{"formula": "Nd3Pd3Bi4", "sg": "P-4m2, No. 115", "xc": "r²SCAN", "crystal density [g/cm^3]": 9.93, "energy relative to the most stable decomposition products [meV/atom]": 101, "Fermi-level density of states [per eV per atom]": 0.31}
{"formula": "LiNi5CoO8", "sg": "P-1", "xc": "r²SCAN", "crystal density [g/cm^3]": 5.85, "energy relative to the most stable decomposition products [meV/atom]": 59, "cohesive energy (E_coh) [eV atom⁻¹]": 4.74, "Fermi-level density of states [per eV per atom]": 0.18}